* NbSI2 (P1, #1): r2SCAN+D4, an upper bound potential well depth ΔE of the polar state 3.2 meV/atom, polarisation reversal barrier 26.4 meV/atom
* CaCdFeTaO6 (R3): r2SCAN+U, an upper bound potential well depth ΔE of the polar state 1.5 meV/atom, polarisation reversal barrier 1.5 meV/atom
* CdZnO2 (Pmc21): r2SCAN, an upper bound potential well depth ΔE of the polar state 24.0 meV/atom, polarisation reversal barrier 24.0 meV/atom
* Sn5P12S5 (Pm, #6): r2SCAN+rVV10, an upper bound potential well depth ΔE of the polar state 3.1 meV/atom
* NbSe2I2 (C2/m, #12): r2SCAN+D4, an upper bound potential well depth ΔE of the polar state 0.0 meV/atom, polarisation reversal barrier 0.0 meV/atom
* bismuth selenobromide (Pnma, #62): r2SCAN+D4, an upper bound potential well depth ΔE of the polar state 0.0 meV/atom, polarisation reversal barrier 0.0 meV/atom
* bismuth zinc titanate (Pc, #7): r2SCAN, an upper bound potential well depth ΔE of the polar state 33.0 meV/atom, polarisation reversal barrier 103.5 meV/atom
* cobalt titanate (R3c, #161): r2SCAN, an upper bound potential well depth ΔE of the polar state 105.5 meV/atom, polarisation reversal barrier 105.5 meV/atom
* Cs5BiMo4O16 (C2/c): r2SCAN, an upper bound potential well depth ΔE of the polar state 0.0 meV/atom, polarisation reversal barrier 0.0 meV/atom
* LiCaMgFeO4 (P21/m, #11): r2SCAN+U+rVV10, an upper bound potential well depth ΔE of the polar state 0.0 meV/atom, polarisation reversal barrier 0.0 meV/atom
* Pb2FeTaO6 (R3): r2SCAN+U, an upper bound potential well depth ΔE of the polar state 4.7 meV/atom, polarisation reversal barrier 4.7 meV/atom
* Sr3Pb2Ti6SnO18 (Cm, #8): r2SCAN, an upper bound potential well depth ΔE of the polar state 27.5 meV/atom, polarisation reversal barrier 27.5 meV/atom
* wurtzite magnesium oxide (P63mc, #186): r2SCAN, an upper bound potential well depth ΔE of the polar state -52.0 meV/atom, polarisation reversal barrier 56.3 meV/atom
* LiMnF3 (P3c1): r2SCAN+U, an upper bound potential well depth ΔE of the polar state -15.1 meV/atom, polarisation reversal barrier 96.5 meV/atom
* LiNbO3-type zinc metatitanate: r2SCAN+U, an upper bound potential well depth ΔE of the polar state 28.5 meV/atom, polarisation reversal barrier 28.5 meV/atom
* Ac3BiFe4O12 (R3): r2SCAN+U, an upper bound potential well depth ΔE of the polar state 4.2 meV/atom, polarisation reversal barrier 4.2 meV/atom
* K3Bi3Ti4V2O18 (P2, #3): r2SCAN, an upper bound potential well depth ΔE of the polar state 61.7 meV/atom, polarisation reversal barrier 61.7 meV/atom
* K2BiTi2NbO9 (Pmm2): r2SCAN, an upper bound potential well depth ΔE of the polar state 47.6 meV/atom, polarisation reversal barrier 47.6 meV/atom
* Na2TiMoO6 (R3): r2SCAN+U, an upper bound potential well depth ΔE of the polar state 13.7 meV/atom, polarisation reversal barrier 13.7 meV/atom
* Mg2Zn3Ti5O15 (R-3, #148): r2SCAN+U, an upper bound potential well depth ΔE of the polar state 0.0 meV/atom, polarisation reversal barrier 0.0 meV/atom
* CrMo8O27 (Ama2, #40): r2SCAN+U, an upper bound potential well depth ΔE of the polar state 20.3 meV/atom, polarisation reversal barrier 20.3 meV/atom
* ScSb(BO3)2 (R-3, #148): r2SCAN, an upper bound potential well depth ΔE of the polar state 0.0 meV/atom, polarisation reversal barrier 0.0 meV/atom
* BaPb3Fe2Nb2O12 (P42nm, #102): r2SCAN+U, an upper bound potential well depth ΔE of the polar state 10.2 meV/atom, polarisation reversal barrier 10.2 meV/atom